Computed values

RPBE + transition-state theory with r2SCAN vibrations predicts that Zr<sub>4</sub>Al<sub>3</sub> in P6/mmm, no. 191 (0.2 at.% excess Al) (remark: the same calculation in r2SCAN missed its lab check on diffusion in compounds; leaves out a mechanism that could be faster; a lower path may exist) has a Arrhenius activation energy at 300 °C of the net-transport (not tracer) diffusivity of whole formula units (along c) of 4.15 eV, a log10 of the net-transport (not tracer) diffusivity of whole formula units in cm²/s at 100 °C (along c) of -56.0, a log10 of the net-transport (not tracer) diffusivity of whole formula units in cm²/s at 300 °C (along c) of -36.4 and a log10 of the net-transport (not tracer) diffusivity of whole formula units in cm²/s at 400 °C (along c) of -31.0.

HSE gives an Al interstitial defect (Al<sub>i</sub>) in Si (charge +2, spin 1/2, about Td symmetry, nucleus: Si with 4 Si at 2.35 to 2.36 Å, 9.73 Å from the atom with the most spin, mean of 12 alike) a net spin on the atom (in its Voronoi cell) of 0.004 electrons and a net p spin on the atom (in its PAW sphere) of 0.001 electrons.

ωB97X-D3(BJ) gives gaseous CrCl2 (name: chromium dichloride) a zero-point energy of 0.057 eV.

RPBE//rev-vdW-DF2 gives Ti(HN(CH3)2)(N(CH3)2)(NH) adsorbed on N/Ti-terminated TiN(100) (remark: the same calculation in rev-vdW-DF2 missed its lab check) a formation energy (against Ti(s), CH4(g), NH3(g) and H2(g)) of 3.90 eV.

HSE gives Ga on B's site in BN in F-43m an only stable charge of 0.00 e.

r2SCAN+rVV10 predicts that a substrate-free HfO<sub>2</sub> film 5 cation layers thick, cut parallel to the (-111) plane of the monoclinic P21/c crystal (with 1 × (O added as a peroxide) on each face per 44 Å² cell) (remark: not checked against measurements) has an effective coordination number in cation layer 1 (counted from the surface, mean of both faces) of 6.2, an effective coordination number in cation layer 2 (counted from the surface, mean of both faces) of 6.8 and an effective coordination number in cation layer 3 (counted from the surface, mean of both faces) of 6.7.

rev-vdW-DF2 on r2SCAN+rVV10 geometries gives one N2 molecule in amorphous organosilicate dielectric (SiCOH) averaging 0.33 methyl groups per silicon atom (simulated as Si<sub>30</sub>C<sub>10</sub>O<sub>55</sub>H<sub>30</sub>) (remark: not checked against measurements; the glass is a bond-switching model; in some cells a structure isn't fully relaxed) a solution energy at the lowest site (from the free gas, negative if bound, median over 5 cells) of -0.22 eV.

HSE06 ΔSCF gives a Ga atom (bonded to 4 O at 1.81 to 1.93 Å; 3.2 Å from the defect's centre; 3.6 Å into the amorphous InGaZnO4 from the interface) at an O vacancy (charge +2; 1.3 Å into the amorphous InGaZnO4 from the interface) in a stack of a-SiO<sub>2</sub> on a-InGaZnO<sub>4</sub> (remark: atoms' shifts narrowly missed their lab check; one small model of the interface; includes a wider rearrangement of the stack; atoms move off their sites) a core-level Ga 2p binding-energy shift (relative to the mean line inside the amorphous InGaZnO4 without the defect) of 0.42 eV.

PBE0-D3(BJ)//ωB97X-D3(BJ) gives the gas-phase dissociation As(vinyl)3 → As(vinyl)2 + C2H3 (remark: not checked against measurements) a bond dissociation energy at 0 K of 2.75 eV.

HSE06 (partly with r2SCAN force constants) + T-matrix and Boltzmann transport gives interstitial H in wurtzite GaN in P63mc (charge +1, no free-carrier scattering, averaged over directions) (remark: the same calculation in r2SCAN missed its lab check on dopants that give free carriers; the defect's scattering is probably a little low; rough, as an atom is too loosely held to be harmonic) a threshold defect concentration (lowering the lattice thermal conductivity at 300 K by 10%) of 2.9e+18 cm⁻³ and a threshold defect concentration (lowering the lattice thermal conductivity at 300 K by 50%) of 6e+19 cm⁻³.

PBE0-D3(BJ)/SMD//B3LYP-D4 with no outer waters gives the aqueous conversion of [Sn(C2H6O7P2)(H2O)3] (roughly square pyramidal, singlet, ligand bound by 2 phosphoryl O, protonated at alcohol O and phosphoryl O ×2) to [Sn(C2H6O7P2)(H2O)] (seesaw, singlet, ligand bound by 1 alcohol OH and 2 phosphoryl O, protonated at coordinated alcohol O and phosphoryl O ×2) (balanced by liquid water; ligand, in any protonation state: 1-hydroxyethane-1,1-diphosphonate) (remark: not checked against measurements) a standard Gibbs energy change at 25 °C of -9.8 kJ/mol.

r2SCAN+rVV10 predicts that MoCl5 adsorbed on a full inhibitor layer of HCOOH (bound by HCOOH + NH2* → CHO2* + NH3; 4.3 per nm²), less one molecule per cell, on NH<sub>2</sub>/NH-terminated amorphous Si<sub>3</sub>N<sub>4</sub> (4.3 NH<sub>2</sub>/nm², 4.3 NH/nm²) (1.16 nm² cell) (remark: not checked against measurements; one patch of a glass that a learned potential made; the slab has a lower form) has a molecular adsorption energy (negative if bound) of -1.28 eV.

ωB97M-V//ωB97X-D3(BJ) predicts that gaseous SiH2(NHMe2) (name: (dimethylamine)dihydridosilicon) (remark: the ion is at best metastable) has a Si 3p share of the extra electron's orbital in the fragmented anion of 99 % and a root-mean-square radius of the extra electron's orbital in the fragmented anion of 2.0 Å.

r²SCAN predicts that a vacancy of Si next to a vacancy of Si in 4H-SiC in P63mc (on the quasi-cubic site of Si and the quasi-cubic site of Si, net spin 2 μB at charge 0 and 3 μB at charge -1) (remark: the same atoms are lower as another defect; the spin is unsure; may be a broken-symmetry spin state; other motions may carry the capture; such barriers missed their lab check, and real ones can be far lower) has a Marcus capture barrier (electron capture at charge 0) of 0.75 eV.

BEEF-vdW on rescaled rev-vdW-DF2 geometries gives Hf in place of one Cu atom 5.4 Å below the Cu(100) surface (remark: the same calculation in rev-vdW-DF2 missed its lab check on pure metals) a substitution energy (Hf taken from solid Hf, Cu returned to solid Cu) of 0.18 eV.

r²SCAN gives Ta in Im-3m (in shear on (110) along [1-10], other stresses relaxed) a true shear stress (at 1.4% shear strain) of 0.70 GPa, a true shear stress (at 3.5% shear strain) of 1.83 GPa, a true shear stress (at 7% shear strain) of 3.63 GPa, a true shear stress (at 8.8% shear strain) of 4.37 GPa, a true shear stress (at 9.6% shear strain) of 4.63 GPa and a true shear stress (at 10.5% shear strain) of 4.72 GPa.